First-principles data

formula & space group & case & method & remark & highest phonon wavenumber at q = 0 (without LO–TO splitting) [1/cm] \\
\hline
AsB$_2$N & P$\bar{4}$m2 & (001) in-plane biaxial strain of +1.5% & DFT (LDA) & without LO-TO splitting & 836 \\
Mg$_2$S$_3$Te$_3$Zn$_4$ & P3m1 & - & SG4 & without LO-TO splitting & 382 \\